Calculated properties

Calculations on the 189Os nuclear gamma resonance (NGR) spectrum of Tl2CaOsO6 (C2/m) with r²SCAN yield an Os Mössbauer quadrupole coupling constant e²qQ of -0.15 mm/s, a Vzz at the Os nucleus of -0.21 ×10²¹ V/m² and an Os-site field-gradient asymmetry parameter of 0.97.
With r2SCAN + spin-orbit coupling, we obtain for KSe3 (C2) (remark: The undoped crystal's own electrons and holes change the coefficient by 10 μV/K or more up to 10¹⁸ per cm³ at 600 K and up to 10¹⁹ at 900 K, and the second set's often at heavier doping and lower temperature too. Those values, of which some even have their sign reversed, hang on the gap, and on giving electrons and holes the same relaxation time. r2SCAN usually makes a gap too narrow. HSE06 gives these bands a gap of 1.12 eV) an intrinsic thermopower at 600 K with a scattering rate proportional to the density of states of -9 μV K⁻¹.
With r²SCAN, we obtain for Sr2CaMg2 (P21/m) a magnetic moment per atom of 0.00 μB/atom.
With HSE06, we obtain for a disordered solid solution of ZrxCr1−xO2 (x = 0.75) (P21/c) a calculated Eg of 2.60 eV.
With r2SCAN with HSE06 band edges, we obtain for a substitutional Mn impurity at the Nb site in Nb9O21(PO4) (I-4) (8g site at (0.11, 0.22, -0.01)) (remark: further charges may be stable; By its imaginary polar vibration the perfect crystal would distort at 0 K, and these numbers are for the undistorted form) a ΔEb (classical, nonradiative hole capture, q = -2) of 0.46 eV and an emission peak energy for radiative hole capture in charge state -2 of 1.40 eV.
With r²SCAN, we obtain for La2Pt2Si (Immm) a Vzz at the Pt nucleus of 41.5 ×10²¹ V/m² and a Pt-site field-gradient asymmetry parameter of 0.26.
Calculations on SrNi2Cu (R-3m) with r2SCAN + spin-orbit coupling yield a magnetocrystalline anisotropy coefficient of 0.0005 MJ/m³ and a magneto-crystalline anisotropy energy E_MCA of 0.0001 meV per magnetic atom.
With r²SCAN, we obtain for the 193Ir nuclear gamma resonance (NGR) spectrum of Mg2IrZn2 (C2/c) an Ir quadrupole splitting of 1.44 mm/s, a Vzz at the Ir nucleus of 8.79 ×10²¹ V/m² and an Ir-site field-gradient asymmetry parameter of 0.63.
With r²SCAN, we obtain for SrCa3IrO6 (C2) a Vzz at the Ir nucleus of -29.8 ×10²¹ V/m² and an Ir-site field-gradient asymmetry parameter of 0.80.
Calculations on lead molybdenum sulfide (PbMo6S8) (R-3) with r²SCAN yield an ωp of 0.81 eV, a root-mean-square Fermi velocity of 1.21 ×10⁵ m/s, a ρ0λ product of 97.0 ×10⁻¹⁶ Ω m², a minimum plasma frequency of 0.78 eV, a maximum plasma frequency of 0.87 eV and a ρλ product along the best axis of 88.4 ×10⁻¹⁶ Ω m².
With r2SCAN+U, we obtain for Rb2NaNiF6 (I4/mmm) a minimum Ni–F interatomic distance of 1.82 Å, a minimum Na–F interatomic distance of 2.25 Å and a minimum Rb–F interatomic distance of 2.92 Å.
Calculations on BaLaZnAmO5 (Fmmm) with r²SCAN yield a magnetization of 0.52 T.
Calculations on Zr2CuGe4 (Cmcm) with r2SCAN + spin-orbit coupling (remark: The undoped crystal's own electrons and holes change the coefficient by 10 μV/K or more up to 10²¹ per cm³ at 300 K, up to 10²¹ at 600 K and up to 10²¹ at 900 K, and the second set's often at heavier doping and lower temperature too. Those values hang on the overlap, and on giving electrons and holes the same relaxation time) yield an intrinsic thermopower at 600 K with a scattering rate proportional to the density of states of -20 μV K⁻¹ and an intrinsic thermopower at 900 K with a scattering rate proportional to the density of states of -23 μV K⁻¹.
Calculations on NiIr2Se4 (Fd-3m) with r²SCAN yield a Vzz at the Ir nucleus of -7.48 ×10²¹ V/m², an Ir-site field-gradient asymmetry parameter of 0.00, a magnitude of CQ(Ir) of 148 MHz and a highest pure quadrupole resonance frequency of iridium of 73.8 MHz.
With r2SCAN + spin-orbit coupling, we obtain for Mn2Co5Ga3 (R-3m) a magnetocrystalline anisotropy coefficient of -0.20 MJ/m³ and a magneto-crystalline anisotropy energy E_MCA of -0.021 meV per magnetic atom.
Calculations on RbCoIrS3 (P21/m) with r²SCAN yield a Vzz at the Ir nucleus of 4.22 ×10²¹ V/m², an Ir-site field-gradient asymmetry parameter of 0.91, a magnitude of CQ(Ir) of 83.3 MHz and a highest pure quadrupole resonance frequency of iridium of 47.1 MHz.
Calculations on the 197Au nuclear gamma resonance (NGR) spectrum of Y3Ag2Au (P4/mmm) with r²SCAN yield an Au quadrupole splitting of -0.46 mm/s, a Vzz at the Au nucleus of -4.34 ×10²¹ V/m² and an Au-site field-gradient asymmetry parameter of 0.00.
With r2SCAN with HSE06 band edges, we obtain for a substitutional F impurity at the O site in Lu2WO6 (P212121) (position 4a, x/a = 0.09, y/b = 0.84, z/c = 0.03) (remark: further charges may be stable) a trap depth Ec − Et (+/0) of 0.83 eV.
With r2SCAN + spin-orbit coupling, we obtain for Ti2Mn2Fe2GeSi (P-4m2) a local orbital moment on Mn for spin quantisation along the c axis of 0.021 μ_B, a local orbital moment on Fe for spin quantisation along the c axis of 0.051 μ_B, a mL(Mn) with spins along the a direction of 0.021 μ_B and a mL(Fe) with spins along the a direction of 0.051 μ_B.
Calculations on N on O's site in Mg2SiO4 (P-3m1) (site 2d at 1/3 2/3 0.73, in the growth that favours it most) with r2SCAN with HSE06 band edges yield a formation energy at the VBM for charge state 0 of 2.85 eV and a formation energy at the VBM for charge state -1 of 5.63 eV.
With r2SCAN + spin-orbit coupling, we obtain for n-type carriers in D024 HfPt3 (P63/mmc) (remark: The undoped crystal's own electrons and holes change the coefficient by 10 μV/K or more up to 10²¹ per cm³ at 300 K, up to 10²¹ at 600 K and up to 10²¹ at 900 K, and the second set's often at heavier doping and lower temperature too. Those values hang on the overlap, and on giving electrons and holes the same relaxation time) a thermoelectric power (TEP) at 900 K with doping of 1e+19 per cubic centimetre of -1 μV K⁻¹.
With r²SCAN, we obtain for Pt2GaSb (P-6m2) a Vzz at the Pt nucleus of -18.0 ×10²¹ V/m² and a Pt-site field-gradient asymmetry parameter of 0.00.
Calculations on SrCaIr2N2 (P-4m2) with r²SCAN yield a Vzz at the Ir nucleus of -56.1 ×10²¹ V/m², an Ir-site field-gradient asymmetry parameter of 0.05, a magnitude of CQ(Ir) of 1106 MHz and a highest pure quadrupole resonance frequency of iridium of 553 MHz.
Calculations on Ag2H2F5 (C2/m) with r2SCAN shifted to the HSE06 gap yield a refractive index at 589 nm of 0.78.